First-principles data

formula, space group, theory, remark, result
NbTiCN, "R3m, #160", revPBE, -, calculated band gap 0.00 eV
InAgAu, "R3m, #160", DFT-r2SCAN, doubtful, mean Fermi velocity 10.04 10⁵ m/s